At the r2SCAN on HSE06 geometries level, the (Hf(Si) + As(Si)) complex in alpha-quartz SiO2 (charge 0, spin 1/2, about C1 symmetry, nucleus: O with 1 As at 1.72 Å and 1 Hf at 1.97 Å, 1.72 Å from the atom with the most spin) (remark: this charge is never the stable one) shows a ¹⁷O quadrupole coupling constant of -6.26 MHz and a net spin within the atom's Voronoi cell of 0.025 electrons.
According to r2SCAN on HSE06 geometries, the (Ge(Zr) + Ge(Zr)) complex in monoclinic ZrO2 (P21/c) (charge +1, spin 1/2, about Ci symmetry, nucleus: O with 1 Ge at 1.85 Å and 2 Zr at 2.26 to 2.73 Å, with the most spin, mean of 2 alike) has a ¹⁷O quadrupole coupling constant of 7.03 MHz and a net spin within the atom's Voronoi cell of 0.474 electrons.
According to r2SCAN on HSE06 geometries, C on Al's site next to F on O's site in alpha-Al2O3 (R-3c) (charge +1, spin 1/2, about C1 symmetry, nucleus: O with 1 C at 1.39 Å and 3 Al at 1.97 to 2.16 Å, 1.39 Å from the atom with the most spin) has a ¹⁷O quadrupole coupling constant of -9.16 MHz and a net spin within the atom's Voronoi cell of 0.065 electrons.
According to r2SCAN on HSE06 geometries, Ti on Hf's site next to interstitial O in monoclinic HfO2 (P21/c) (charge +1, spin 1/2, about C1 symmetry, nucleus: O with 2 Hf at 2.05 to 2.07 Å and 1 Ti at 2.08 Å, 3.19 Å from the atom with the most spin) (remark: the sign means little, as η is near 1) has a ¹⁷O quadrupole coupling constant of 1.68 MHz.
According to r2SCAN on HSE06 geometries, the (V(Zn) + S(O)) complex in wurtzite ZnO (P63mc) (charge +1, spin 1/2, about C1 symmetry, nucleus: O with 4 Zn at 1.92 to 1.99 Å, 3.15 Å from the atom with the most spin) has a ¹⁷O quadrupole coupling constant of -0.40 MHz and a net spin within the atom's Voronoi cell of 0.022 electrons.
According to r2SCAN on HSE06 geometries, Mn(Ti) in tetragonal SrTiO3 (I4/mcm) (charge -1, spin 2, about C1 symmetry, nucleus: O with 1 Ti at 1.93 Å, 1 Mn at 1.94 Å and 4 Sr at 2.71 to 2.79 Å, 1.94 Å from the atom with the most spin) (remark: some of the distortion may be the host's own) has a ¹⁷O quadrupole coupling constant of -3.03 MHz and a net spin within the atom's Voronoi cell of 0.019 electrons.
At the r2SCAN on HSE06 geometries level, the (Ge(Ga) + Fe(Ga)) complex in monoclinic Ga2O3 (charge +1, spin 5/2, on the Ga site with 4 O at a mean 1.84 Å and the Ga site with 6 O at a mean 2.00 Å, about C1 symmetry, nucleus: O with 2 Ga at 1.84 Å and 1 Fe at 1.96 Å, 1.96 Å from the atom with the most spin) shows a ¹⁷O quadrupole coupling constant of 5.54 MHz and a net spin within the atom's Voronoi cell of 0.126 electrons.
According to r2SCAN on HSE06 geometries, Rh(Ti) in rutile (TiO2) (charge +2, spin 3/2, about C2 symmetry, nucleus: O with 1 Rh at 1.97 Å and 2 Ti at 1.97 to 1.98 Å, 1.97 Å from the atom with the most spin, mean of 2 alike) (remark: the ground state is unsure) has a ¹⁷O quadrupole coupling constant of -5.89 MHz and a net spin within the atom's Voronoi cell of 0.043 electrons.
At the r2SCAN on HSE06 geometries level, the (V(Mg) + Ti(Mg)) complex in B1 MgO (charge -1, spin 1/2, about Cs symmetry, nucleus: O with 1 Ti at 1.95 Å and 4 Mg at 2.01 to 2.15 Å, 1.95 Å from the atom with the most spin) shows a ¹⁷O quadrupole coupling constant of 1.34 MHz and a net spin within the atom's Voronoi cell of -0.004 electrons.
At the r2SCAN on HSE06 geometries level, the (N(O) + Al(In)) complex in c-In2O3 (charge +2, spin 1/2, on the In site with 6 O at a mean 2.19 Å, about C1 symmetry, nucleus: O with 1 Al at 1.96 Å and 3 In at 2.17 to 2.22 Å, 2.82 Å from the atom with the most spin) shows a ¹⁷O quadrupole coupling constant of -1.13 MHz and a net spin within the atom's Voronoi cell of 0.025 electrons.
According to r2SCAN on HSE06 geometries, the (V(O) + Y(La)) complex in A-La2O3 (charge -1, spin 1/2, on the O site with 6 La at a mean 2.73 Å, about C1 symmetry, nucleus: O with 1 Y at 2.29 Å and 3 La at 2.31 to 2.35 Å, 4.56 Å from the atom with the most spin) (remark: this charge is never the stable one; the defect's images may have set the spin's place) has a ¹⁷O quadrupole coupling constant of 0.84 MHz and a net spin within the atom's Voronoi cell of 0.059 electrons.
According to PBEsol on HSE06 geometries, C on O's site next to Sr on Hf's site in HfZrO4 (Pc) (polar orthorhombic phase, Hf and Zr in alternate (001) planes, charge +1, spin 1/2, on the O site with 2 Hf and 2 Zr at a mean 2.19 Å, about C1 symmetry, nucleus: O with 1 Hf at 2.06 Å, 2 Zr at 2.11 to 2.26 Å and 1 Sr at 2.45 Å, 2.78 Å from the atom with the most spin) (remark: this charge is never the stable one; the sign means little, as η is near 1) has a ¹⁷O quadrupole coupling constant of 1.40 MHz.
According to r2SCAN on HSE06 geometries, the (Ge(Y) + Ge(Y)) complex in cubic Y2O3 (charge -1, spin 1/2, on the Y site with 6 O at a mean 2.28 Å and the Y site with 6 O at a mean 2.28 Å, about C1 symmetry, nucleus: O with 3 Y at 2.15 to 2.24 Å, 2.86 Å from the atom with the most spin) (remark: this charge is never the stable one) has a ¹⁷O quadrupole coupling constant of -2.04 MHz and a net spin within the atom's Voronoi cell of 0.103 electrons.
At the r2SCAN on HSE06 geometries level, the (Si(Hf) + La(Hf)) complex in zircon-type HfSiO4 (charge -2, spin 1/2, about C1 symmetry, nucleus: O with 2 Si at 1.64 to 1.71 Å and 1 La at 2.46 Å, 1.71 Å from the atom with the most spin) shows a ¹⁷O quadrupole coupling constant of -5.89 MHz and a net spin within the atom's Voronoi cell of 0.036 electrons.